Simulation summary

Ti3TeSe2 (space group C2/m); r2SCAN+D3(BJ); average distance d_avg from Te to the 5 nearest atoms 2.797 Å; average distance d_avg from Se to the 5 nearest atoms 2.611 Å
Te2PtS6 (space group C2/m); HSE06+D3; average distance d_avg from Te to the 5 nearest atoms 2.572 Å